crystal  symmetry  system  functional  calculated energy gap [eV]
tetragonal TiPt2Al5  I4/mmm, No. 139  -1.2% uniaxial strain along [100]  r²SCAN  0.00
GeSi10C5  P3m1  at 8 GPa  vdW-DF3-opt2  0.00